First-principles data

Tl<sub>2</sub>PdBr<sub>2</sub>Cl<sub>4</sub> (I4/mmm, #139), (101) surface plane, 11.3 Å thick film | DFT-PBEsol | EA: 5.87 eV